{"formula": "α-quartz SiO2(10-10) with 7.6 vicinal silanols per nm²", "case": "surface O atom (bonded to Si, and to Al of the adsorbate; accepting an H bond from O; 0.3 Å below the adsorbate-free surface's top heavy atom) beside the adsorbed product of the step O-H* + AlMe3 → O-AlMe2* + CH4, coverage 0.76 per nm²", "xc": "PBEsol ΔSCF on r²SCAN+rVV10 geometries", "remark": "its lab check passed, but had no case like this; the product may have lower forms", "O 1s binding energy (referenced to the vacuum level of the adsorbate-free surface, calibrated to one measured line) [eV]": 537.03, "ΔEB(O 1s) relative to the substrate line [eV]": -1.05}
{"formula": "aminated monoclinic HfO2(001), with 3.8 bridging NH2 and 3.8 bridging OH per nm²", "case": "O atom (bonded to H and C; donating an H bond to O) of intact adsorbed hexafluoroacetylacetone (enol), coverage 0.95 per nm²", "xc": "HSE06 ΔSCF on r²SCAN+rVV10 geometries", "remark": "its lab check passed, but had no case like this; the surface is metastable, as it has a lower form; at best metastable, as a reacted form is lower; a bond of the surface opens", "O 1s binding energy (referenced to the vacuum level of the adsorbate-free surface, calibrated to one measured line) [eV]": 537.43, "ΔEB(O 1s) relative to the substrate line [eV]": 2.74}
{"formula": "clean Co(0001) surface", "case": "O atom (in C11H10Co2O5; bonded to C, and to Co of the surface; one of 3 alike) of the adsorbed product of the step CCTBA → CO* + C11H10Co2O5* (CCTBA dissociates at its Co-C bond), coverage 1.19 per nm²", "xc": "r²SCAN ΔSCF on r²SCAN+rVV10 geometries", "remark": "its lab check passed, but had no case like this; the product may have lower forms", "O 1s core-level binding energy (CLBE, Fermi-level reference, aligned to one measured peak) [eV]": 531.08}
{"formula": "hydroxylated (001) surface of monoclinic ZrO2 with 7.5 bridging OH groups per nm²", "case": "surface O atom (bonded to 2 Zr, and to Zr of the adsorbate; 0.7 Å below the adsorbate-free surface's top heavy atom; one of 2 alike) beside the adsorbed product of the step O-H* + Zr(NMe2)4 → O-Zr(NMe2)3* + HNMe2, coverage 0.93 per nm²", "xc": "PBEsol ΔSCF on r²SCAN+rVV10 geometries", "remark": "its lab check passed, but had no case like this; the product may have lower forms", "O 1s binding energy (referenced to the vacuum level of the adsorbate-free surface, calibrated to one measured line) [eV]": 534.71, "ΔEB(O 1s) relative to the substrate line [eV]": -0.42}
{"formula": "InP(110) (clean surface)", "case": "O atom (bonded to 2 H, and to In of the surface) of intact adsorbed H2O, coverage 0.68 per nm²", "xc": "PBEsol ΔSCF on r²SCAN+rVV10 geometries", "remark": "its lab check passed, but had no case like this", "O 1s binding energy (referenced to the vacuum level of the adsorbate-free surface, calibrated to one measured line) [eV]": 538.13}
{"formula": "hydroxylated wurtzite ZnO(0001), with 5.6 bridging OH per nm²", "case": "O atom (in CHO; bonded to C, and to Zn of the surface) of reacted HCOOH (split into OH (on Zn) and CHO (on O and Zn)), coverage 0.92 per nm²", "xc": "PBEsol ΔSCF on r²SCAN+rVV10 geometries", "remark": "the slab has an unscreened polarization field; the slab's own field lowers the top's lines by roughly 0.2 eV against the substrate's; other products may be lower", "O 1s binding energy (referenced to the vacuum level of the adsorbate-free surface, calibrated to one measured line) [eV]": 535.57, "ΔEB(O 1s) relative to the substrate line [eV]": 2.04}
{"formula": "hydroxylated hexagonal La2O3(0001) surface at a coverage of 10.0 OH nm⁻²", "case": "surface O atom (bonded to H and 2 La; accepting an H bond from O; 0.2 Å above the adsorbate-free surface's top heavy atom) beside intact adsorbed HCOOH, coverage 0.83 per nm²", "xc": "PBEsol ΔSCF on r²SCAN+rVV10 geometries", "remark": "its lab check passed, but had no case like this; one of several forms of this termination; the surface is metastable, as it has a lower form; at best metastable, as a reacted form is lower; a bond of the surface opens; a little less sure, as it converged slowly", "O 1s binding energy (referenced to the vacuum level of the adsorbate-free surface, calibrated to one measured line) [eV]": 534.63}
{"formula": "hydroxylated β-Ga2O3(010) surface with 5.8 terminal and 5.8 bridging OH groups per nm²", "case": "surface O atom (bonded to H and Ga, and to Si of the adsorbate; donating an H bond to Cl; 0.2 Å below the adsorbate-free surface's top heavy atom) beside reacted SiMe3Cl (split into C3H9Si (on O) and Cl (on Ga)), coverage 0.73 per nm²", "xc": "PBEsol ΔSCF on r²SCAN+rVV10 geometries", "remark": "its lab check passed, but had no case like this; other products may be lower", "O 1s binding energy (referenced to the vacuum level of the adsorbate-free surface, calibrated to one measured line) [eV]": 538.07, "ΔEB(O 1s) relative to the substrate line [eV]": 2.29}
{"formula": "Si0.5Ge0.5(100) passivated with OH on the Si end and H on the Ge end of every dimer, switching sides from one dimer to the next in the row", "case": "surface O atom (bonded to H and Si, and to B of the adsorbate; level with the adsorbate-free surface's top heavy atom) beside intact adsorbed BCl3, coverage 0.82 per nm²", "xc": "HSE06 ΔSCF on r²SCAN+rVV10 geometries", "remark": "its lab check passed, but had no case like this; one random arrangement of the alloy", "O 1s binding energy (referenced to the vacuum level of the adsorbate-free surface, calibrated to one measured line) [eV]": 538.71}
{"formula": "clean Al(111) surface", "case": "O atom (bonded to 3 Al of the surface) of reacted RuO4 (split into O3Ru (on Al) and O (on Al)), coverage 0.91 per nm²", "xc": "PBEsol ΔSCF on r²SCAN+rVV10 geometries", "remark": "its lab check passed, but had no case like this; other products may be lower", "O 1s core-level binding energy (CLBE, Fermi-level reference, aligned to one measured peak) [eV]": 531.23}
{"formula": "(3OH + H2O)/AlN(0001) with one adsorbate on each top-layer Al", "case": "surface O atom (bonded to H and Al, and to Al of the adsorbate; level with the adsorbate-free surface's top heavy atom; one of 3 alike) beside intact adsorbed AlCl3, coverage 1.00 per nm²", "xc": "HSE06 ΔSCF on r²SCAN+rVV10 geometries", "remark": "its lab check passed, but had no case like this; the slab has an unscreened polarization field; the surface is metastable, as it has a lower form; the slab's own field lowers the top's lines by roughly 0.55 eV against the substrate's; a bond of the surface opens", "O 1s binding energy (referenced to the vacuum level of the adsorbate-free surface, calibrated to one measured line) [eV]": 536.89}
{"formula": "Ti3AlC(001)/a-HfO2/Ti3AlC(001) stack", "case": "O atom (bonded to 1 Ti at 2.01 Å and 2 Hf at 2.02 to 2.16 Å; 2.8 Å from the defect's centre; 2.2 Å into the amorphous HfO2 from the electrode's outer plane) at C on O's site (0.4 Å outside the electrode's outer plane) in a stack", "xc": "r²SCAN ΔSCF", "remark": "atoms' shifts narrowly missed their lab check; one small model of the interface; includes a wider rearrangement of the stack; atoms move off their sites; the stack's own moments are left out; the oxide's binding energies are probably too high", "O 1s XPS peak position in binding energy (EF = 0, calibrated to one measured peak) [eV]": 530.83}
{"formula": "clean Ni(111) surface", "case": "O atom (in C5MoO5; bonded to C, and to Ni of the surface; one of 2 alike) of reacted Mo(CO)6 (split into C5MoO5 (on Ni) and CO (on Ni)), coverage 1.20 per nm²", "xc": "RPBE ΔSCF on r²SCAN+rVV10 geometries", "remark": "its lab check passed, but had no case like this; other products may be lower", "O 1s core-level binding energy (CLBE, Fermi-level reference, aligned to one measured peak) [eV]": 530.93}
{"formula": "OH/H-terminated Ge(100)-(2×1) (one of each per dimer, all OH on the same side of the dimer row)", "case": "surface O atom (bonded to H and Ge, and to Zn of the adsorbate; donating an H bond to O; level with the adsorbate-free surface's top heavy atom) beside reacted ZnEt2 (split into C2H6OZn (with OH from the slab, on O) and C2H5 (on Ge)), coverage 0.78 per nm²", "xc": "r²SCAN ΔSCF on r²SCAN+rVV10 geometries", "remark": "its lab check passed, but had no case like this; other products may be lower", "O 1s binding energy (referenced to the vacuum level of the adsorbate-free surface, calibrated to one measured line) [eV]": 536.47}
{"formula": "amorphous Al2O3 sandwiched between two Pt(111) electrodes", "case": "O atom (bonded to 4 Al at 1.82 to 2.16 Å; 2.8 Å into the amorphous Al2O3 from the electrode's outer plane) in a stack", "xc": "LAK ΔSCF on r²SCAN geometries", "remark": "atoms' shifts narrowly missed their lab check; one small model of the interface; the oxide's binding energies are probably too high", "O 1s XPS peak position in binding energy (EF = 0, calibrated to one measured peak) [eV]": 530.40}
{"formula": "H_fcc/Ru(0001) at θ_H = 1", "case": "O atom (in C8H21HfO4; bonded to C and Hf; O-C 1.40 Å, O-Hf 1.91 Å) of reacted Hf(OEt)4 (turned into C8H21HfO4 (with H from the slab, on Ru)), coverage 0.63 per nm²", "xc": "PBEsol ΔSCF on r²SCAN+rVV10 geometries", "remark": "its lab check passed, but had no case like this; other products may be lower", "O 1s core-level binding energy (CLBE, Fermi-level reference, aligned to one measured peak) [eV]": 530.95}
{"formula": "TiN(111)/Hf0.5Zr0.5O2 (orthorhombic)/TiN(111) + 5.6 O/nm²", "case": "O atom (bonded to 2 Hf at 2.01 to 2.63 Å, 1 Zr at 2.13 Å and 1 La at 2.26 Å; bonded to the added La; 4.0 Å into the orthorhombic Hf0.5Zr0.5O2 from the electrode's outer plane that the polarization points away from) at La on Zr's site (2.9 Å into the orthorhombic Hf0.5Zr0.5O2 from the electrode's outer plane that the polarization points away from) in a stack", "xc": "r²SCAN ΔSCF", "remark": "atoms' shifts narrowly missed their lab check; one small model of the interface; the oxide has a head-to-head domain wall; the oxide's binding energies are probably too high", "O 1s XPS peak position in binding energy (EF = 0, calibrated to one measured peak) [eV]": 531.12}